Computed values

InBP₂ in P4̄m2, tetragonal was studied in LDA, where its average DOS within approximately ±0.2 eV of the Fermi level equals 0.083 states/eV per atom, its arithmetic mean of the Voigt and Reuss shear moduli equals 50.13 GPa, its Young's modulus (Voigt–Reuss–Hill average) equals 129.7 GPa, its single-crystal elastic constant C11 equals 165.7 GPa, its single-crystal elastic constant C12 equals 65.17 GPa and its single-crystal elastic constant C13 equals 71.20 GPa. Within r²SCAN, the barium ruthenium tantalum oxide Ba₂RuTaO₆ in P4/mmm, tetragonal ((001)-plane biaxial strain: +3.6%) is found to have an average DOS within approximately ±0.2 eV of the Fermi level of 0.245 states/eV per atom, a spin polarization near EF of -75.98 % and a maximum local spin moment of 0.880 μ_B. BiPFe₂O₆ in R3m, rhombohedral (FM state) was studied in LDA, where its average DOS within approximately ±0.2 eV of the Fermi level equals 0.373 states/eV per atom, its spin polarization near EF equals -98.44 % and its maximum local spin moment equals 3.341 μ_B. NiAs-type MoN (+1.5% uniaxial strain parallel to [0001]) was studied in LDA, where its average DOS within approximately ±0.2 eV of the Fermi level equals 0.479 states/eV per atom, its average Fermi velocity equals 7.058 10⁵ m/s and its applied uniaxial stress (σ > 0 for tension) equals 10.93 GPa. Within PBEsol, Hf₂Zr₂NbC₃N₂ in Imm2, orthorhombic ((100)-plane biaxial strain: -3%) is found to have an average DOS within approximately ±0.2 eV of the Fermi level of 0.250 states/eV per atom, a strain-induced change in total energy of 41.73 meV/atom and a mean in-plane normal stress in the tension-positive convention of -19.63 GPa. Within r²SCAN, the molybdenum cobalt boride MoCo₂B₄ in Immm, orthorhombic (+3% equibiaxial strain in (010), other strain components zero) is found to have an average DOS within approximately ±0.2 eV of the Fermi level of 0.272 states/eV per atom. rock-salt ScN in Fm-3m (on the lattice of HfN) was studied in LDA (VWN), where its average DOS within approximately ±0.2 eV of the Fermi level equals 0.029 states/eV per atom. Within WC, Ti3AlC in Pm-3m is found to have an average DOS within approximately ±0.2 eV of the Fermi level of 0.584 states/eV per atom. the niobium chromium nitride Nb₄CrN₅ in I4/mmm, tetragonal was studied in optB86b-vdW (remark: not the ground state), where its average DOS within approximately ±0.2 eV of the Fermi level equals 0.455 states/eV per atom, its spin polarization near EF equals 6.99 % and its maximum local spin moment equals 2.574 μ_B. ordered Sn₀.₅Si₂Ge₁.₅C in Cm, monoclinic (-1% uniaxial strain parallel to [001]) was studied in MS2, where its average DOS within approximately ±0.2 eV of the Fermi level equals 0.037 states/eV per atom. Within r²SCAN, CoRuAl₂ intermetallic in P4/mmm, tetragonal (+3% uniaxial strain parallel to [001]) is found to have an average DOS within approximately ±0.2 eV of the Fermi level of 0.435 states/eV per atom and an average Fermi velocity of 4.887 10⁵ m/s. Within PBEsol, hcp Cu (remark: doubtful) is found to have an average DOS within approximately ±0.2 eV of the Fermi level of 0.324 states/eV per atom.